Calculated properties

DFT-LDA run on ZrClBr2 (Cmcm) (remark: doubtful: it includes the strain energy of another functional's geometry) finished: formation energy from the elements = -1.82 eV/atom
DFT (r2SCAN) run on CdHg3Mg2O6 (P1) finished: formation energy from the elements = -1.29 eV/atom